third transition state in the aqueous cleavage of the Si-O bond of Si(OSiH3)F2-OSiH3 (a cluster model of SiO2) by water, 2 further explicit waters, in pure water, associative path; at this point: H transfer; B3LYP-D4/C-PCM; Si-O distance (bond to the leaving group) 1.815 Å; magnitude of the imaginary frequency 511 cm-1
the third transition state in the aqueous cleavage of the Si-O bond of Si(OH)3-OSiH3 (a cluster model of SiO2) by acid hydrolysis with H3O⁺, 4 further explicit waters, etchant at 1 mol/L, associative path; at this point: Si-O breaks and 2 H transfers; B3LYP-D4/C-PCM; Si-O distance (bond to the leaving group) 1.950 Å; magnitude of the imaginary frequency 516 cm-1
third TS of the aqueous SiF3-OSi(OH)3 + HF reaction (Si-O bond-breaking pathway, cluster model of SiO2), 6 further explicit waters, etchant at 1 mol/L, associative path; at this point: H transfer; B3LYP-D4/C-PCM; Si-O distance (bond to the leaving group) 1.856 Å; magnitude of the imaginary frequency 523 cm-1
transition state of the gas-phase ligand exchange Cu(acac)2 + SiCl4 → Cu(acac)Cl + SiCl3OC(CH3)(CHC(CH3)(O)), doublet path, step 1 of 2; acac: acetylacetonate; ωB97X-D3(BJ); Si-O distance (bond that the reaction forms) 1.81 Å; Si-O Mayer bond order (bond that the reaction forms) 0.73
the first transition state in the aqueous cleavage of the Si-O bond of Si(OSiH3)(OH)2-OSiH3 (a cluster model of SiO2) by F⁻, 4 further explicit waters, etchant at 1 mol/L, associative path; at this point: Si-F forms; B3LYP-D4/C-PCM; Si-O distance (bond to the leaving group) 1.672 Å; magnitude of the imaginary frequency 152 cm-1; Si-F distance (forming bond) 2.160 Å; angle between the forming bond and the bond to the leaving group 176 degrees
second transition state in the aqueous cleavage of the Si-O bond of Si(OH)3-OGe(OH)3 (a cluster model of SiGe's oxide) by H3PO4 with H3O⁺, 3 further explicit waters, etchant at 1 mol/L, its parts already together, associative path; at this point: H transfer; B3LYP-D4/C-PCM; Si-O distance (bond to the leaving group) 1.862 Å; magnitude of the imaginary frequency 486 cm-1
SiF3–OSn(OH)3 molecule in water, prior to attack on the bond marked by the dash; B3LYP-D4/C-PCM; Si-O distance (bond to the leaving group) 1.573 Å
the second transition state in the aqueous cleavage of the Si-O bond of SiF3-OSiH3 (a cluster model of SiO2) by NH2OH (by its O), 3 further explicit waters, etchant at 1 mol/L, associative path; at this point: H transfer; B3LYP-D4/C-PCM; Si-O distance (bond to the leaving group) 1.634 Å; magnitude of the imaginary frequency 377 cm-1
intermediate in the aqueous cleavage of the Si-O bond of Si-OH at a corner of the cage Si4O6, whose other corners bear H (a cluster model of SiO2) by F⁻, 3 further explicit waters, etchant at 1 mol/L, associative path; at this point: adduct; B3LYP-D4/C-PCM; Si-O distance (bond to the leaving group) 1.673 Å; Si-F distance (new bond) 1.691 Å; angle between the new bond and the bond to the leaving group 87 degrees
intermediate in NH3-assisted hydrolysis of the Si-O bond of Si(OSiH3)3-OSiH3, a SiO2 cluster model, in aqueous solution, 3 further explicit waters, etchant at 1 mol/L, associative path; at this point: adduct; B3LYP-D4/C-PCM; Si-O distance (bond to the leaving group) 1.776 Å
the second intermediate in the aqueous cleavage of the Si-O bond of Si(OSiH3)F2-OSiH3 (a cluster model of SiO2) by HF2⁻, 4 further explicit waters, etchant at 1 mol/L, associative path; at this point: adduct; B3LYP-D4/C-PCM; Si-O distance (bond to the leaving group) 1.805 Å
second transition state in the aqueous cleavage of the Si-O bond of Si(C(CH3)3)(OH)2-OSiH3 (a cluster model of a low-k film or a silane's monolayer) by H3PO4, 3 further explicit waters, etchant at 1 mol/L, associative path; at this point: H transfer; B3LYP-D4/C-PCM; Si-O distance (bond to the leaving group) 1.869 Å; magnitude of the imaginary frequency 381 cm-1
second transition state in the aqueous cleavage of the Si-O bond of Si(OH)3-OH by HF, 4 further explicit waters, etchant at 1 mol/L, associative path; at this point: H transfer; B3LYP-D4/C-PCM; Si-O distance (bond to the leaving group) 1.798 Å; magnitude of the imaginary frequency 482 cm-1
the intermediate in the aqueous cleavage of the Si-O bond of Si(C2H5)(CH3)2-OSiH3 (a cluster model of a silylated oxide or low-k film) by OH⁻, 3 further explicit waters, etchant at 1 mol/L, associative path; at this point: adduct; B3LYP-D4/C-PCM; Si-O distance (bond to the leaving group) 1.858 Å
the second transition state in the aqueous cleavage of the Si-O bond of Si(OH)2F-OSi(OH)3 (a cluster model of SiO2) by HF, 2 further explicit waters, etchant at 1 mol/L, associative path; at this point: H transfer; B3LYP-D4/C-PCM; Si-O distance (bond to the leaving group) 1.838 Å; magnitude of the imaginary frequency 536 cm-1
homogeneous gas-phase protolytic reaction between SiH3N(CH3)2 and CH3CH2OH producing SiH3OCH2CH3 and HN(CH3)2; ωB97X-D3(BJ); Si-O distance (new bond in the first product) 1.64 Å; Si-O Mayer bond order (new bond in the first product) 1.13; Hirshfeld charge on the Si in the first product 0.38 e; H-N distance (new bond in the second product) 1.01 Å; H-N Mayer bond order (new bond in the second product) 0.98
the first intermediate in the aqueous cleavage of the Si-O bond of Si(OH)2-O in the ring Si(OH)2O(SiH2O)4 (a cluster model of SiO2) by two HF, 3 further explicit waters, etchant at 1 mol/L, its parts already together, associative path; at this point: adduct; B3LYP-D4/C-PCM; Si-O distance (bond to the leaving group) 1.773 Å; Si-F distance (new bond) 1.735 Å; angle between the new bond and the bond to the leaving group 178 degrees
the first transition state in the aqueous cleavage of the Si-O bond of Si(OSi(OH)3)2(OH)-OSi(OH)3 (a cluster model of SiO2) by H3PO4, 3 further explicit waters, etchant at 1 mol/L, associative path; at this point: Si-O forms; B3LYP-D4/C-PCM; Si-O distance (bond to the leaving group) 1.640 Å; magnitude of the imaginary frequency 118 cm-1; Si-O distance (forming bond) 2.280 Å; angle between the forming bond and the bond to the leaving group 84 degrees
second transition state for Si–O bond cleavage by aqueous F⁻ in the SiO2 cluster model SiF3-OSiH3, 1 further explicit water, etchant at 1 mol/L, associative path; at this point: Si-F forms and H transfer; B3LYP-D4/C-PCM; Si-O distance (bond to the leaving group) 1.654 Å; magnitude of the imaginary frequency 351 cm-1; Si-F distance (forming bond) 2.360 Å; angle between the forming bond and the bond to the leaving group 166 degrees
first transition state in the aqueous cleavage of the Si-O bond of Si(CH3)2F-OSiH3 (a cluster model of a low-k organosilicate) by water (helped by H3PO4), 3 further explicit waters, etchant at 1 mol/L, associative path; at this point: Si-O forms; B3LYP-D4/C-PCM; Si-O distance (bond to the leaving group) 1.690 Å; magnitude of the imaginary frequency 50 cm-1; Si-O distance (forming bond) 2.294 Å; angle between the forming bond and the bond to the leaving group 84 degrees
second intermediate in the aqueous cleavage of the Si-O bond of Si(OH)3-OB(OH)2 (a cluster model of borosilicate glass) by H3PO4 with H3O⁺, 3 further explicit waters, etchant at 1 mol/L, its parts already together, associative path; at this point: adduct; B3LYP-D4/C-PCM; Si-O distance (bond to the leaving group) 1.979 Å
pre-reaction complex of the gas-phase ligand exchange Si(OCH3)4 + AlCl3 → SiCl(OCH3)3 + Al(CH3O)Cl2, 2S+1 = 1; ωB97X-D3(BJ); Si-O distance (bond that the reaction breaks) 1.71 Å; Si-O Mayer bond order (bond that the reaction breaks) 0.89; Al-Cl distance (bond that the reaction breaks) 2.11 Å; Al-Cl Mayer bond order (bond that the reaction breaks) 1.12; Si-Cl distance (bond that the reaction forms) 3.49 Å; Si-Cl Mayer bond order (bond that the reaction forms) 0.04